First-principles data

Ag₂NaLiZn₂Se₄ (No. 21) | DFT-PBEsol | ΔHf: -0.42 eV per atom
PbSi₅C₄Ge₂ (No. 156) | DFT-r2SCAN | mass per unit volume: 5.071 g/cm³ | avg. NN distance rNN: 1.983 Å | a-axis length: 3.435 Å | lattice constant c: 17.34 Å | average distance from the Pb site to its 3 nearest neighbors: 2.195 Å
Ge₂MnSe₄ (No. 166), at 1 GPa | DFT-HSE06 | density of states within about 0.2 eV of the Fermi energy: 0.268 states/eV per atom | spin polarisation near the Fermi level: 32.03 % | maximum local spin moment: 4.218 μB
Sr₂CuZn (No. 38) | PET-MAD-S 1.6 (machine-learned potential) | ΔHf: -0.13 eV per atom
ordered Si₀.₅Ge₀.₃₇₅Sn₀.₁₂₅ (No. 8) | DFT-HSE06 | ΔHf: 0.17 eV per atom
ScBiS₃ (No. 161), +1.6% uniaxial strain along [1-100], other dimensions held | DFT-r2SCAN | energy relative to the unstrained structure: 1.848 meV per atom | σ_uniaxial (tensile > 0): 1.511 GPa
Y₃GaO₆ (No. 36), at 8 GPa | SevenNet-l3i5 (machine-learned potential) | mean atomic volume: 13.0 Å³/atom
Hf₅W (No. 123) | PET-OMat-S (machine-learned potential) | bulk modulus B0: 98 GPa
Zr₄C₃N (No. 65) | DFT (LDA) | density of states within about 0.2 eV of the Fermi energy: 0.200 states/eV per atom
NaTaN₂ (No. 122) | vdW-DF-C09 | ΔHf: -1.20 eV per atom
Hf₂PtNiGe₂ (No. 160) | DFT-r2SCAN | ΔHf: -0.91 eV per atom
anatase (TiO₂), -1% biaxial strain in the (100) plane | rigid-ion Morse (force field) | energy relative to the unstrained structure: 2.235 meV per atom | mean in-plane stress σ∥ (positive = tensile): -3.217 GPa